- PtSe2Br6 (P-1, triclinic): PET-OMat-S+D3(BJ) (machine-learned potential) K0 13 GPa
- ordered Hf0.5Ti0.5Nb4 (Cmmm, orthorhombic): PBEsol K0 164 GPa
- HfCuAl2 (P4/mmm): PBEsol K0 124 GPa
- In3PAs2 (Imm2): GFN1-xTB (tight binding) K0 58 GPa
- Ta2Pd (I4/mcm, tetragonal): PBEsol K0 229 GPa
- ordered Ga0.5In0.5S (R3m, rhombohedral): PBEsol (remark: doubtful: it relaxed to a cell whose proportions differ from the given one's by over 8%) K0 58 GPa
- AgCdScSe3 (Cm, monoclinic): PBEsol K0 54 GPa
- CoFe8 (I4/mmm, tetragonal): PBEsol K0 317 GPa